Calculated properties

Compound  Space group  Method  Remark  Mixing enthalpy with respect to Fmm2 BN and Fmm2 BP [meV/atom]
B2PN  Amm2  MACE-MPA-0 (machine-learned potential)  doubtful: it includes the strain energy of another functional's geometry  454.6
B4N3P  No. 44  r2SCAN+rVV10  doubtful: the cell and its end members may not have kept one structure  310.9